monoclinic V₂O₁₁Se₂ in C2/c
functional: DFT (r2SCAN)
vibrational Helmholtz energy A_vib at 50 K: 79 meV per atom
vibrational Helmholtz energy A_vib at 100 K: 78 meV per atom
vibrational Helmholtz energy A_vib at 200 K: 69 meV per atom
vibrational Helmholtz energy A_vib at 298 K: 53 meV per atom
vibrational Helmholtz energy A_vib at 600 K: -28 meV per atom
vibrational Helmholtz energy A_vib at 1000 K: -188 meV per atom

Ba2P2Se6 in P21/c
functional: r2SCAN+rVV10 and r2SCAN
wavenumber of the most intense infrared band: 456 1/cm
integrated molar absorption coefficient of the strongest IR band: 384 km/mol
summed IR intensity ΣI_IR: 1426 km/mol
highest polar LO phonon frequency: 478 1/cm

monoclinic CrKP₂S₇ in C2, at 300 K
functional: DFT (r2SCAN)
phononic part of the thermal conductivity: 0.74 W m-1 K-1
k_L (no isotope scattering): 0.74 W m-1 K-1
κ_ph with boundary scattering for 100 nm grains: 0.70 W m-1 K-1
lattice thermal diffusivity: 0.50 mm²/s
isochoric volumetric heat capacity: 1.47 MJ/(m³ K)
anharmonic linewidth/frequency (heat-capacity-weighted, %): 4.2

orthorhombic AuLaSrSe₂S in Cmcm
functional: r2SCAN+rVV10
vibrational Helmholtz energy A_vib at 50 K: 21 meV per atom
vibrational Helmholtz energy A_vib at 100 K: 14 meV per atom
vibrational Helmholtz energy A_vib at 200 K: -13 meV per atom
vibrational Helmholtz energy A_vib at 298 K: -53 meV per atom
vibrational Helmholtz energy A_vib at 600 K: -216 meV per atom
vibrational Helmholtz energy A_vib at 1000 K: -493 meV per atom

Ba2TiSe2S2 in I4/mmm, electrons
functional: HSE06 with spin–orbit coupling
Seebeck coefficient at 600 K and a carrier concentration of 1e+18 cm⁻³: -261 uV/K
Seebeck coefficient at 600 K and a carrier concentration of 1e+19 cm⁻³: -294 uV/K
Seebeck coefficient at 600 K and a carrier concentration of 1e+20 cm⁻³: -113 uV/K

Er3BeCrS7 in P63
functional: r2SCAN and PBEsol+U
maximum longitudinal piezoelectric coefficient e_33*: 0.71 C/m2
maximum longitudinal piezoelectric strain coefficient: 5.5 pC/N
max. shear d coefficient: 5.8 pC/N
absolute value of the hydrostatic piezoelectric modulus d_h: 4.8 pC/N
longitudinal piezoelectric g constant maximised over direction: 37.3 mV m/N
highest thickness coupling coefficient k_t²: 2.6 %

trigonal dihafnium sulfide in P3̄m1
functional: DFT (r2SCAN)
temperature coefficient of resistivity at room temperature: 0.36 % per K
ρ(77 K): 3.8 micro-ohm cm
resistivity of a 8 nm nanowire along the most favorable of the three axes at room temperature: 36 micro-ohm cm
300 K current-weighted mean free path of conduction electrons: 12 nm
Drude relaxation time at room temperature: 18 fs
κ_e (Wiedemann–Franz, 300 K): 32 W m-1 K-1

α-zinc dichloride
functional: r2SCAN+rVV10
NN Zn–Cl separation: 2.27 angstrom

BaBiO(AsO4) in P-1, at 300 K
functional: DFT (r2SCAN)
median phonon MFP for thermal transport: 27 nm
κ-weighted median phonon speed: 2.1 km s⁻¹
median lifetime of heat-carrying phonons: 12 ps

orthorhombic PdZrGe in Pnma
functional: r2SCAN with spin–orbit coupling
remark: The undoped crystal's own electrons and holes change the coefficient by 10 μV/K or more up to 10²⁰ per cm³ at 300 K, up to 10²¹ at 600 K and up to 10²¹ at 900 K, and the second set's often at heavier doping and lower temperature too. Those values, of which some even have their sign reversed, hang on the overlap, and on giving electrons and holes the same relaxation time. HSE06 gives these bands no gap
a-axis electrical conductivity per relaxation time σ/τ of the undoped material at room temperature: 14 ×10¹⁸ per Ω m s
a-axis electrical conductivity per relaxation time σ/τ of the undoped material at 600 K: 16 ×10¹⁸ per Ω m s
a-axis electrical conductivity per relaxation time σ/τ of the undoped material at 900 K: 21 ×10¹⁸ per Ω m s
intrinsic electrical conductivity in the b direction divided by the relaxation time at room temperature: 24 ×10¹⁸ per Ω m s
intrinsic electrical conductivity in the b direction divided by the relaxation time at 600 K: 30 ×10¹⁸ per Ω m s
intrinsic electrical conductivity in the b direction divided by the relaxation time at 900 K: 37 ×10¹⁸ per Ω m s

Ba3Al2F12 in Pnnm
functional: DFT (r2SCAN)
average phonon frequency of the Ba atoms: 99 1/cm
average phonon frequency of the Al atoms: 472 1/cm
average phonon frequency of the F atoms: 298 1/cm

tetragonal Al₂CuAsSe₂ in I4̄m2, at 300 K
functional: DFT (r2SCAN)
phonon frequency below which 50% of the heat is carried for a grain size of 100 nm: 73 1/cm
phonon frequency below which 90% of the heat is carried for a grain size of 100 nm: 148 1/cm